## Rh2As2TeSe (#4)
r2SCAN results
bulk elastic modulus: 134 GPa

## (110)-oriented AuZnGe surface (#216), thickness t = 10.7 Å
HSE06 results
work function Φ: 4.68 eV

## Rb4AuBr3 (#65), neutral oxygen at an interstitial site (O_{i}), 32-atom simulation cell, with respect to the elemental phases
HSE06 results
formation enthalpy: -0.77 eV

## K2MnH6 (#225)
MN15-L results
maximum atom-resolved spin moment: 3.647 μB

## Bi6TeO12 (#148), antimony-for-bismuth substitution (Sb_{Bi}), 1/12 substitution
DD-r2SCANH results
computed maximum gap around the Fermi energy: 4.273 eV
computed occupied-unoccupied gap: 4.273 eV

## PrCoGe3 (#107)
PBEsol+SOC results
DOS within ~0.2 eV of EF: 1.809 states/eV per atom
maximum atom-resolved spin moment: 1.861 μB
largest single-atom μ_orb (magnitude): 1.785 μB

## WOI3 (#136), neutral copper at an interstitial site (Cu_{i}), 40-site supercell
rVV10 results
remark: doubtful: the cells may be in different spin or electronic states, so their differences needn't come from the stated change
DOS within ~0.4 eV of EF: 0.414 states/eV per atom

## (100)-oriented HfGaAl surface (#129), thickness t = 9.6 Å
PBEsol results
work function Φ: 4.26 eV